Calculated properties

According to DFT-r2SCAN, Y2RuAl3 (No. 194) has an interband ε2 (3 eV) of 15 and an interband ε2 (5 eV) of 7.7.

According to DFT-r2SCAN, Ca2CuAl3 (No. 194) has an interband ε2 (0.5 eV) of 84, an interband ε2 (0.75 eV) of 64, an interband ε2 (1 eV) of 47, an interband ε2 (1.25 eV) of 34, an interband ε2 (1.5 eV) of 23 and an interband ε2 (2 eV) of 18.

According to DFT-r2SCAN, Ca2RhCuIn (Imm2) has an interband ε2 (3 eV) of 6.8 and an interband ε2 (5 eV) of 4.1.

At the DFT-r2SCAN level, NbW3Mo2 (Imma) shows an interband ε2 (3 eV) of 23 and an interband ε2 (5 eV) of 25.

At the DFT-r2SCAN level, Hf2WRu5B2 (P4/mbm) shows an interband ε2 (0.5 eV) of 2.1, an interband ε2 (0.75 eV) of 4.6, an interband ε2 (1 eV) of 12, an interband ε2 (1.25 eV) of 18, an interband ε2 (1.5 eV) of 27 and an interband ε2 (2 eV) of 37.

According to DFT-r2SCAN, Ba3InGa4 (C2/m) has an interband ε2 (0.5 eV) of 70, an interband ε2 (0.75 eV) of 39, an interband ε2 (1 eV) of 27, an interband ε2 (1.25 eV) of 21, an interband ε2 (1.5 eV) of 16 and an interband ε2 (2 eV) of 13.

At the DFT-r2SCAN level, TiPd9Zn2 (No. 123) shows an interband ε2 (0.5 eV) of 80, an interband ε2 (0.75 eV) of 52, an interband ε2 (1 eV) of 29, an interband ε2 (1.25 eV) of 28, an interband ε2 (1.5 eV) of 32 and an interband ε2 (2 eV) of 36.

At the DFT-r2SCAN level, ScMg4Pt15 (P4/mmm) shows an interband ε2 (3 eV) of 14 and an interband ε2 (5 eV) of 6.3.

According to DFT-r2SCAN, RhCuZn4 (No. 63) has an interband ε2 (0.5 eV) of 74, an interband ε2 (0.75 eV) of 55, an interband ε2 (1 eV) of 36, an interband ε2 (1.25 eV) of 29, an interband ε2 (1.5 eV) of 18 and an interband ε2 (2 eV) of 13.

At the DFT-r2SCAN level, WNi (P21/m) shows an interband ε2 (3 eV) of 22 and an interband ε2 (5 eV) of 14.

At the DFT-r2SCAN level, Th4P3S (No. 166) shows an interband ε2 (3 eV) of 3.9 and an interband ε2 (5 eV) of 10.

According to DFT-r2SCAN, Hf2Ir2Al (Immm) has an interband ε2 (0.5 eV) of 42, an interband ε2 (0.75 eV) of 47, an interband ε2 (1 eV) of 33, an interband ε2 (1.25 eV) of 23, an interband ε2 (1.5 eV) of 19 and an interband ε2 (2 eV) of 12.

At the DFT-r2SCAN level, Mn2Si (No. 194) shows an interband ε2 (0.5 eV) of 43, an interband ε2 (0.75 eV) of 30, an interband ε2 (1 eV) of 27, an interband ε2 (1.25 eV) of 24, an interband ε2 (1.5 eV) of 21 and an interband ε2 (2 eV) of 17.

At the DFT-r2SCAN level, La2In3Si2 (No. 12) shows an interband ε2 (3 eV) of 15 and an interband ε2 (5 eV) of 7.7.

At the DFT-r2SCAN level, Y2IrIn8 (No. 123) shows an interband ε2 (0.5 eV) of 46, an interband ε2 (0.75 eV) of 37, an interband ε2 (1 eV) of 37, an interband ε2 (1.25 eV) of 38, an interband ε2 (1.5 eV) of 33 and an interband ε2 (2 eV) of 26.

According to DFT-r2SCAN, Hf2NbC3 (No. 62) has an interband ε2 (0.5 eV) of 58, an interband ε2 (0.75 eV) of 20, an interband ε2 (1 eV) of 11, an interband ε2 (1.25 eV) of 7.8, an interband ε2 (1.5 eV) of 6.6 and an interband ε2 (2 eV) of 7.5.

According to DFT-r2SCAN, Pd8In2Sn (No. 71) has an interband ε2 (3 eV) of 8.7 and an interband ε2 (5 eV) of 5.3.

At the DFT-r2SCAN level, Ta2Pt9In (No. 123) shows an interband ε2 (0.5 eV) of 22, an interband ε2 (0.75 eV) of 21, an interband ε2 (1 eV) of 25, an interband ε2 (1.25 eV) of 39, an interband ε2 (1.5 eV) of 34 and an interband ε2 (2 eV) of 30.

According to DFT-r2SCAN, Sr2Pt8P (No. 38) has an interband ε2 (0.5 eV) of 79, an interband ε2 (0.75 eV) of 48, an interband ε2 (1 eV) of 43, an interband ε2 (1.25 eV) of 37, an interband ε2 (1.5 eV) of 29 and an interband ε2 (2 eV) of 23.

According to DFT-r2SCAN, ordered ScTe0.5S0.5 (No. 194) has an interband ε2 (3 eV) of 5.2 and an interband ε2 (5 eV) of 5.9.

According to DFT-r2SCAN, La2PdAu3Sn2 (No. 156) has an interband ε2 (0.5 eV) of 100, an interband ε2 (0.75 eV) of 40, an interband ε2 (1 eV) of 16, an interband ε2 (1.25 eV) of 13, an interband ε2 (1.5 eV) of 12 and an interband ε2 (2 eV) of 13.

At the DFT-r2SCAN level, BaAg4 (No. 69) shows an interband ε2 (3 eV) of 3.5 and an interband ε2 (5 eV) of 4.3.

According to DFT-r2SCAN, Sc2Mo3Si4 (No. 14) has an interband ε2 (0.5 eV) of 71, an interband ε2 (0.75 eV) of 37, an interband ε2 (1 eV) of 33, an interband ε2 (1.25 eV) of 29, an interband ε2 (1.5 eV) of 26 and an interband ε2 (2 eV) of 20.

At the DFT-r2SCAN level, V3SiN (Cmcm) shows an interband ε2 (3 eV) of 12 and an interband ε2 (5 eV) of 11.